| Compound | Space group | Method | Remark | Mixing enthalpy with respect to I4/mmm Ba4Au2O and I4/mmm Sr4Au2O [meV per atom] |
|---|---|---|---|---|
| Ba2Sr2Au2O | I4/mmm | PBEsol | doubtful: the cell and its end members may not have kept one structure | 64.73 |